Computed values

r²SCAN on HSE06 geometries gives a vacancy–silicon defect pair (VZn–SiGa) in IGZO (space group P2/m) (Ga and Zn ordered in rows, charge 0, spin 1/2, about C1 symmetry) (remark: this charge is never the stable one) a net spin on all the Ga atoms of -0.02 electrons, a net spin on all the In atoms of 0.00 electrons, a net spin on all the O atoms of 1.00 electrons, a net spin on all the Si atoms of 0.00 electrons and a net spin on all the Zn atoms of 0.02 electrons.